Simulation summary

* a-InGaZnO₄, Ga atom (bonded to 5 O; 3.74 Å from the defect) at an O vacancy (charge 0; the missing O was bonded to 2 In, 1 Ga and 1 Zn; nearest metals In at 2.0 Å, In at 2.1 Å, Ga at 2.4 Å, Zn at 2.4 Å and In at 3.2 Å): r2SCAN (remark: not checked against measurements; a learned potential made the glass; with the core hole its sign may differ) ΔEB(Ga 1s, initial state) with respect to the pristine-film Ga average 0.30 eV, change in the atom's initial-state Ga 1s binding energy on introducing the defect -0.05 eV
* amorphous indium gallium oxide with an atomic In:Ga ratio of 1:1, Ga atom (bonded to 4 O; 3.78 Å from the defect) at an O vacancy holding one H (charge -1; as H on metal; the missing O was bonded to 2 In and 1 Ga; nearest metals In at 1.8 Å, In at 2.1 Å, Ga at 2.1 Å, In at 3.7 Å and Ga at 3.7 Å): r2SCAN (remark: not checked against measurements; a learned potential made the glass; metals trap two of the electrons, and in HSE06 such forms are almost never as stable as charge +1; without the cell's charged background, about 0.2 eV higher per unit of positive charge; with the core hole its sign may differ) ΔEB(Ga 1s, initial state) with respect to the pristine-film Ga average 0.36 eV, change in the atom's initial-state Ga 1s binding energy on introducing the defect 0.06 eV
* amorphous gallium zinc oxide with an atomic Ga:Zn ratio of 1:2, Ga atom (bonded to 4 O; 3.80 Å from the defect) (the higher in shift of 2 such) at an O vacancy holding one H (charge -1; as H on metal; the missing O was bonded to 4 Zn; nearest metals Zn at 1.6 Å, Zn at 1.8 Å, Zn at 1.9 Å, Zn at 2.1 Å and Zn at 2.9 Å): r2SCAN (remark: not checked against measurements; a learned potential made the glass; it may ionize in a larger cell; metals trap two of the electrons, and in HSE06 such forms are almost never as stable as charge +1; without the cell's charged background, about 0.2 eV higher per unit of positive charge; with the core hole its sign may differ) ΔEB(Ga 1s, initial state) with respect to the pristine-film Ga average -0.75 eV, change in the atom's initial-state Ga 1s binding energy on introducing the defect -0.33 eV
* amorphous InGaZnO_x (In/Ga/Zn molar ratio 1/3/6), Ga atom (bonded to 4 O; 3.88 Å from the defect) at an O vacancy holding one H (charge +1; as H on metal; the missing O was bonded to 1 In and 2 Zn; nearest metals Zn at 1.9 Å, In at 2.1 Å, Zn at 2.4 Å, Zn at 3.0 Å and Zn at 3.0 Å): r2SCAN (remark: not checked against measurements; a learned potential made the glass; without the cell's charged background, about 0.2 eV higher per unit of positive charge; with the core hole its sign may differ) ΔEB(Ga 1s, initial state) with respect to the pristine-film Ga average 0.21 eV, change in the atom's initial-state Ga 1s binding energy on introducing the defect 0.06 eV
* amorphous InGaZnO_x (In/Ga/Zn molar ratio 2/1/1), Ga atom (bonded to 4 O; 3.55 Å from the defect) at an O vacancy holding two H (charge +2; as one H on metal and a hydroxyl; the missing O was bonded to 2 Ga and 1 Zn; nearest metals Ga at 1.8 Å, Ga at 1.9 Å, Zn at 2.1 Å, Ga at 2.5 Å and Ga at 3.7 Å): r2SCAN (remark: not checked against measurements; a learned potential made the glass; without the cell's charged background, about 0.2 eV higher per unit of positive charge; with the core hole its sign may differ) ΔEB(Ga 1s, initial state) with respect to the pristine-film Ga average -0.12 eV, change in the atom's initial-state Ga 1s binding energy on introducing the defect -0.10 eV
* amorphous InGaZnO_x (In/Ga/Zn molar ratio 1/1/2), Ga atom (bonded to 4 O; 3.97 Å from the defect) at an O vacancy (charge +2; the missing O was bonded to 2 In and 2 Zn; nearest metals Zn at 1.7 Å, In at 2.6 Å, Ga at 3.0 Å, Zn at 3.1 Å and Zn at 3.2 Å): r2SCAN (remark: not checked against measurements; a learned potential made the glass; includes a lasting rearrangement of the glass; without the cell's charged background, about 0.2 eV higher per unit of positive charge; with the core hole its sign may differ) ΔEB(Ga 1s, initial state) with respect to the pristine-film Ga average 0.19 eV, change in the atom's initial-state Ga 1s binding energy on introducing the defect 0.09 eV
* amorphous indium gallium oxide with an atomic In:Ga ratio of 1:5, Ga atom (bonded to 4 O; 2.31 Å from the defect) at an O vacancy holding two H (charge +2; as one H on metal and a hydroxyl; the missing O was bonded to 3 Ga; nearest metals Ga at 2.0 Å, Ga at 2.2 Å, Ga at 2.6 Å, Ga at 3.2 Å and Ga at 3.4 Å): r2SCAN (remark: not checked against measurements; a learned potential made the glass; without the cell's charged background, about 0.2 eV higher per unit of positive charge; with the core hole its sign may differ) ΔEB(Ga 1s, initial state) with respect to the pristine-film Ga average 0.14 eV, change in the atom's initial-state Ga 1s binding energy on introducing the defect 0.03 eV
* amorphous InGaZnO_x (In/Ga/Zn molar ratio 1/3/2), Ga atom (bonded to 4 O; 3.54 Å from the defect) at interstitial H (charge -1; as H on metal; nearest metals Zn at 1.6 Å, In at 2.1 Å, Ga at 2.4 Å, Ga at 3.1 Å and Ga at 3.2 Å): r2SCAN (remark: not checked against measurements; a learned potential made the glass; usually not the lowest form at this charge; includes a lasting rearrangement of the glass; without the cell's charged background, about 0.2 eV higher per unit of positive charge; with the core hole its sign may differ) ΔEB(Ga 1s, initial state) with respect to the pristine-film Ga average 0.05 eV, change in the atom's initial-state Ga 1s binding energy on introducing the defect 0.11 eV
* a-Ga₂O₃, Ga atom (bonded to 5 O; to 4 O without the defect; 2.42 Å from the defect) at interstitial H (charge -1; as a hydroxyl; nearest metals Ga at 2.4 Å, Ga at 2.4 Å, Ga at 2.5 Å, Ga at 2.8 Å and Ga at 3.2 Å): r2SCAN (remark: not checked against measurements; a learned potential made the glass; metals trap two of the electrons, and in HSE06 such forms are almost never as stable as charge +1; includes a lasting rearrangement of the glass; without the cell's charged background, about 0.2 eV higher per unit of positive charge; with the core hole its sign may differ) ΔEB(Ga 1s, initial state) with respect to the pristine-film Ga average -0.01 eV, change in the atom's initial-state Ga 1s binding energy on introducing the defect 0.08 eV
* amorphous gallium zinc oxide with an atomic Ga:Zn ratio of 1:5, Ga atom (neighbours O at 1.83, 1.84, 1.84 and 1.89 Å; nearest metal Zn at 2.96 Å), defect-free, quenched sample 2: r2SCAN (remark: not checked against measurements; a learned potential made the glass) ΔEB(Ga 1s, initial state) with respect to the pristine-film Ga average -0.21 eV
* amorphous Ga-Zn oxide (Ga:Zn = 5:1), Ga atom (bonded to 5 O; to 4 O without the defect; 3.42 Å from the defect) at interstitial H (charge -1; as H on metal; nearest metals Ga at 1.6 Å, Ga at 2.1 Å, Ga at 3.0 Å, Ga at 3.1 Å and Zn at 3.3 Å): r2SCAN (remark: not checked against measurements; a learned potential made the glass; usually not the lowest form at this charge; includes a lasting rearrangement of the glass; without the cell's charged background, about 0.2 eV higher per unit of positive charge; with the core hole its sign may differ) ΔEB(Ga 1s, initial state) with respect to the pristine-film Ga average -0.20 eV, change in the atom's initial-state Ga 1s binding energy on introducing the defect -0.22 eV
* amorphous InGaZnO_x (In/Ga/Zn molar ratio 4/1/1), Ga atom (bonded to 5 O; 3.94 Å from the defect) at an O vacancy (charge 0; the missing O was bonded to 2 In and 2 Ga; nearest metals Ga at 1.5 Å, Ga at 1.7 Å, In at 2.3 Å, In at 2.4 Å and Ga at 3.4 Å): r2SCAN (remark: not checked against measurements; a learned potential made the glass; the structure isn't a minimum in HSE06; with the core hole its sign may differ) ΔEB(Ga 1s, initial state) with respect to the pristine-film Ga average -0.13 eV, change in the atom's initial-state Ga 1s binding energy on introducing the defect 0.06 eV